Simulation summary

OFR2 run on trigonal Y3SeS2 [P-3m1], La incorporated on the Y sublattice (next to 6 S), 1 of 12 replaced finished: electronic DOS in a window of about ±0.4 eV centered on the Fermi energy = 0.498 states/eV per atom
PET-OMAD-S (machine-learned potential) run on trigonal Sr2PtSn6 [P-3m1] finished: formation energy from the elements = -0.5 eV/atom
rVV10 run on HfTaS3Se [Pm], sheet, 2 layers finished: energy of cleavage = 0.5 J/m2
DFT-r2SCAN run on Cr5P4 [I4/m], Mn substituting for Cr (12-fold site), 1 in 15 finished: electronic DOS in a window of about ±0.4 eV centered on the Fermi energy = 0.477 states/eV per atom, spin polarisation in the vicinity of the Fermi level = 30.07 %, net spin magnetization integrated over the cell = 2.815 Bohr magnetons, highest spin magnetic moment among all atomic sites = 2.762 Bohr magnetons
vdW-DF2 run on tetragonal RhCo2Ni (100) [I4/mmm], film 7.1 angstroms in thickness (remark: doubtful: it includes the strain energy of another functional's geometry) finished: E_surf = 1.7 J/m2
PET-OMat-S (machine-learned potential) run on tetragonal CoPtCu [I4mm] finished: Hill-averaged shear modulus G_H = 82.55 GPa, Young's modulus E in the Hill approximation = 214.9 GPa, single-crystal elastic constant C11 = 321.8 GPa, single-crystal elastic constant C12 = 94.68 GPa, single-crystal elastic constant C13 = 147.3 GPa, single-crystal elastic constant C33 = 213.2 GPa
DFT-r2SCAN run on tetragonal Sc2TiNbGe2 [P-4m2] finished: electronic DOS in a window of about ±0.4 eV centered on the Fermi energy = 0.685 states/eV per atom
DFT-PBEsol run on Fe2Pd5 [C2/c], (001) surface, 10.5 Å film finished: calculated band-gap energy = 0.0 eV
r2SCAN+D4 run on rhombohedral LaAg2Zn [R-3m] finished: electronic DOS in a window of about ±0.2 eV centered on the Fermi energy = 0.696 states/eV per atom, mean Fermi velocity ⟨v_F⟩ = 4.892 10⁵ m/s
rSCAN run on TiVIn [I4mm] finished: electronic DOS in a window of about ±0.4 eV centered on the Fermi energy = 0.593 states/eV per atom, spin polarisation in the vicinity of the Fermi level = -33.46 %, highest spin magnetic moment among all atomic sites = 1.783 Bohr magnetons
rMS-RPBEl run on MnRuNiAl [F-43m], Co substituting for Ru, 1 in 8 (remark: doubtful: it includes the strain energy of another functional's geometry) finished: energy of substitution = -0.3 eV
DFT-PBEsol run on rhombohedral Nb6Ru7 (10-11) [R-3m], film 13.1 angstroms in thickness finished: electronic DOS in a window of about ±0.2 eV centered on the Fermi energy = 1.022 states/eV per atom
DFT-HSE06 run on trigonal TiTa3W2N6 [P3m1], neutral vacancy on the N sublattice (site 1 of 6), supercell size: 48 atoms, reference: pure elements (remark: doubtful: it includes the strain energy of another functional's geometry) finished: E_form = 4.2 eV
r2SCAN+SOC run on monoclinic Ba2AgB2O6 [C2/m], Si incorporated on the B sublattice, 1 of 6 replaced (remark: doubtful: the average over energy may be far from the value at the Fermi level itself, and can even change the other way) finished: electronic DOS in a window of about ±0.4 eV centered on the Fermi energy = 0.117 states/eV per atom
DFT-PBEsol run on TiNiGe, (110)-oriented film, roughly 8 angstroms thick, using the ordered phase's crystallographic axes, outermost germanium atoms replaced by tin finished: work function = 4.6 eV
DFT-HSE06 run on HfVGa, (100)-oriented film, roughly 9 angstroms thick, using the ordered phase's crystallographic axes finished: calculated band-gap energy = 0.0 eV
DFT-HSE06 run on orthorhombic TaPd2 (010) [Immm], film 9.6 angstroms in thickness finished: electronic DOS in a window of about ±0.2 eV centered on the Fermi energy = 0.523 states/eV per atom
DFT-HSE06 run on trigonal ZrPtS3Te [P3m1], neutral vacancy on the Zr sublattice, supercell size: 24 atoms, reference: pure elements (remark: doubtful: it includes the strain energy of another functional's geometry) finished: E_form = 9.1 eV
MACE-MPA-0 (machine-learned potential) run on MnRhCoSi [F-43m], (110) surface, 8.1 Å film finished: E_surf = 1.8 J/m2
DFT (LDA) run on monoclinic Y2BiCu3O6 [C2/m] (remark: doubtful: it includes the strain energy of another functional's geometry) finished: ΔH_mix relative to YCuO2 (R-3m) and BiCuO2 (R-3m) = -10.89 meV per atom
DFT-r2SCAN run on MnAlSi [I4mm], (110) surface, 6.4 Å film finished: highest spin magnetic moment among all atomic sites = 2.826 Bohr magnetons
DFT-r2SCAN run on AlNbCN [P3m1] finished: cell length a = 3.237 Å, c = 5.530 Å
DFT-PBEsol run on Yb3GdCu8 [P-4m2] finished: formation energy from the elements = -0.2 eV/atom
DFT-r2SCAN run on tetragonal NbNi (110) [P4/mmm], film 13.4 angstroms in thickness finished: E_surf = 2.4 J/m2